| compound | space group | system | functional | remark | result |
|---|---|---|---|---|---|
| wurtzite aluminium nitride | P6₃mc | Ta substituting for Al (TaAl), charge -1, spin 3/2, about Cs symmetry, nucleus: Al with 4 N at 1.85 to 1.91 Å, 5.25 Å from the atom with the most spin | PBEsol on HSE06 geometries | sensitive to the k-mesh; the sign means little, as η is near 1 | aluminum-27 nuclear quadrupole coupling eQV_zz/h 2.58 MHz |
| sapphire (aluminum(III) oxide) | - | Au substituting for Al (AuAl), charge -1, spin 1/2, about C1 symmetry, nucleus: Al with 6 O at 1.84 to 2.01 Å, 2.86 Å from the atom with the most spin | PBEsol on HSE06 geometries | - | aluminum-27 nuclear quadrupole coupling eQV_zz/h 1.70 MHz; net spin within the atom's Voronoi cell -0.001 electrons |